DFT results

Q: What does DD-r2SCANH give for CdCa₂Te₃ (P3̄m1)?
A: The calculated energy gap is 2.2 eV.

Q: What does rSCAN give for AuAg3 (P-6m2)?
A: The ΔE_f is 0.0 eV per atom.

Task: estimate the PBEsol result for Cd3ZnSe3Te (P3m1).
Answer: calculated energy gap 0.5 eV

Q: What does HSE06 give for 2H-CuAlO2 (P63/mmc) (-2.4% biaxial strain in the (11-20) plane)?
A: The calculated minimum direct band gap is 3.881 eV.

Task: estimate the PBEsol result for Pb₄Si₃C (P3m1) (remark: without LO-TO splitting).
Answer: ω_max(Γ) 464 cm-1

Task: estimate the PBEsol result for MgNbZn2 (Fm-3m).
Answer: single-crystal elastic constant C44 66.04 GPa, direction-averaged ω_p 4.503 eV, orientation-averaged ρλ product 10.05 10⁻¹⁶ Ω m² and Poisson's ratio (Voigt–Reuss–Hill average) 0.384

Q: What does PBEsol give for InB₃SbAs₃ (Pm)?
A: The volume per atom is 18 Å³/atom.

Task: estimate the r2SCAN result for Zr₄SeS₃ (I4mm).
Answer: near-Fermi-level density of states (DOS, window half-width ≈ 0.4 eV) 0.586 states/eV per atom and frequency of the highest optical mode at Γ in the computed cell 319.6 cm-1

Task: estimate the HSE06 result for Sr₅SeS₃Te (Cm).
Answer: calculated energy gap 3.0 eV

Q: What does PET-OMat-S (machine-learned potential) give for Fe₄NbSc (F4̄3m)?
A: The modulus of rigidity (Hill average) is 61.39 GPa, the VRH Young's modulus is 160.5 GPa, the single-crystal elastic constant C11 is 204.1 GPa, the single-crystal elastic constant C12 is 106.1 GPa, the single-crystal elastic constant C44 is 71.37 GPa and the Poisson's ratio (Voigt–Reuss–Hill average) is 0.307.

Task: estimate the LDA result for HfSiGe₂O₈ (Cmm2) (remark: doubtful: it includes the strain energy of another functional's geometry).
Answer: ΔE_f -2.7 eV per atom

Task: estimate the r2SCAN result for RbO₂Cl (Cmcm) (+1% (001) biaxial strain).
Answer: static relative permittivity 6

Q: What does PBEsol on HSE06 bands + SOC give for Zn₂OS (I4̄2d) (-1.2% (100) biaxial strain)?
A: The spherically averaged electron mobility μ_n (300 K) is 402.4 cm2/V·s, the directionally averaged electron mobility in the plane of the applied strain at room temperature is 404.0 cm2/V·s, the mobility of electrons along the normal to the strained plane at room temperature is 399.4 cm2/V·s, the hole mobility at room temperature averaged over x, y and z is 19.66 cm2/V·s, the average μ_h in the strain plane at room temperature is 24.59 cm2/V·s and the hole mobility μ_h normal to the plane of strain at room temperature is 9.796 cm2/V·s.

Task: estimate the HSE03 result for Zn₅Ge (C2/m) (lattice fixed to that of Pd₅Ge).
Answer: calculated energy gap 0.0 eV

Task: estimate the PBEsol result for W₇Ge (Pm3̄) (remark: without LO-TO splitting).
Answer: ω_max(Γ) 259 cm-1

Q: What does r2SCAN give for InTl₃K₂Br₆ (C2)?
A: The theoretical density is 4.834 g cm⁻³, the average nearest-neighbour interatomic distance is 3.300 Å, the a-axis length is 8.132 Å, the unit-cell parameter b is 14.17 Å, the c-axis length is 8.133 Å and the cell angle beta (conventional cell) is 109.5 deg.

Q: What does PBEsol give for IrZn₃ (I4/mmm) (lattice fixed to that of Zn₃Al) (remark: without LO-TO splitting)?
A: The ω_max(Γ) is 173 cm-1.

Q: What does PBEsol give for RuNb₃N₄ (P3̄m1)?
A: The resistivity ρ at 300 K is 75 μΩ-cm.

Task: estimate the r2SCAN result for Ba2CuZn (R3m).
Answer: a-axis length 4.528 Å, c-axis length 25.58 Å, theoretical density 4.425 g cm⁻³ and average nearest-neighbour interatomic distance 2.993 Å

Task: estimate the AM05 result for W₂Zr₃ (I4/mmm) (lattice fixed to that of Ta₃W₂).
Answer: near-Fermi-level density of states (DOS, window half-width ≈ 0.2 eV) 1.421 states/eV per atom

Q: What does AM05 give for CuPt₂Zr (I4/mmm) (lattice fixed to that of TiPt₂Cu)?
A: The near-Fermi-level density of states (DOS, window half-width ≈ 0.2 eV) is 0.347 states/eV per atom and the mean Fermi speed is 5.954 10⁵ m/s.

Task: estimate the r2SCAN result for Rh10ZnCd (I4/mmm).
Answer: near-Fermi-level density of states (DOS, window half-width ≈ 0.4 eV) 1.196 states/eV per atom, frequency of the highest optical mode at Γ in the computed cell 229.3 cm-1 and alloy formation enthalpy from the P4/mmm parent compounds Rh₅Zn and Rh₅Cd 11.31 meV atom⁻¹

Q: What does PET-OMat-S (machine-learned potential) give for Pt₃Cr₂ (I4/mmm)?
A: The ΔE_f is -0.2 eV per atom.

Q: What does PET-OMat-S (machine-learned potential) give for Al₃CuNiLiY₃ (P6̄)?
A: The bulk modulus B_0 is 67 GPa.